Simulation summary

compound & symmetry & observed & theory & result \\
\hline
CaAl2SiO6 & P2_1/c, #14 & - & r2SCAN & calculated energy band gap 5.7 eV \\
NbFeAs & Pnma, #62 & - & r2SCAN & calculated density 8.44 g/cc; formation energy with respect to competing phases 135 meV per atom; E_coh 5.05 eV/atom; D(E_F) 0.56 per eV per atom \\
MgBe2Se3 & Cmc2_1, #36 & - & r2SCAN & E_f -1.1 eV/atom \\
SrBe2(PO4)2 & P-3 & SrBe2(PO4)2 (strontiohurlbutite, P21/c): density = 3.244 g/cm³ (calculated from X-ray cell, X-ray diffraction) & r2SCAN & calculated density 3.17 g/cc; formation energy with respect to competing phases 11 meV per atom; E_coh 5.91 eV/atom \\